| compound | space group | method | result |
|---|---|---|---|
| Mg4IrAg2 | R-3m, No. 166 | r²SCAN | interband ε2 (0.5 eV) 60; interband ε2 (0.75 eV) 42; interband ε2 (1 eV) 19; interband ε2 (1.25 eV) 15; interband ε2 (1.5 eV) 20; interband ε2 (2 eV) 23 |
| RbPbInCl6 | P-31c, No. 163 | r2SCAN+rVV10 | hole mass (in the ab plane) 15 m_e; hole mass (along c) 28 m_e |
| C8H9NO6 | Pc, No. 7 | r2SCAN+rVV10 | formation energy -0.58 eV/atom |
| Ca2InVO6 | P21/c, No. 14 | r²SCAN | electron density of states mass 3.1 m_e; effective density of conduction states at 300 K 1.4e+20 per cm³; distance to the next conduction band 0.04 eV; hole mass 4.7 m_e; hole density of states mass 13 m_e; effective density of valence states at 300 K 1.2e+21 per cm³ |
| Sc6Cu2Ge | Immm, No. 71 | r²SCAN | nearest neighbours (Cu–Cu) 2.36 Å; nearest neighbours (Sc–Cu) 2.57 Å; nearest neighbours (Sc–Ge) 2.82 Å |
| FrCaAsO4 | P21/m, No. 11 | r²SCAN | mean Bader basin volume (Fr) 40.6 Å³; mean Bader basin volume (Ca) 12.6 Å³; mean Bader basin volume (As) 7.7 Å³; mean Bader basin volume (O) 17.8 Å³ |
| Sc2SnTe | I41/amd, No. 141 | r2SCAN+rVV10 | states at Fermi level with spin-orbit coupling 0.18 per eV per atom |
| TlMn2InBr8 | C2/m, No. 12 | r2SCAN+U+rVV10 | mean Bader charge (Tl) 0.74 e; mean Bader charge (Mn) 1.32 e; mean Bader charge (In) 1.53 e; mean Bader charge (Br) -0.61 e |